Simulation summary

Sc₁₇CO₆N₁₀ [C2/m] / DFT (PBEsol) / modulus of rigidity: 154 GPa / modulus of elasticity: 369 GPa
LiCuO₂ [I4/m] / r2SCAN+U / modulus of rigidity: 20 GPa / modulus of elasticity: 53 GPa
Hf₃Ti₂NbN₆ [Cm] / r2SCAN meta-GGA / modulus of rigidity: 158 GPa / modulus of elasticity: 397 GPa
ZnNi₂O₄ [I4₁/amd] / r2SCAN+U / modulus of rigidity: 69 GPa / modulus of elasticity: 184 GPa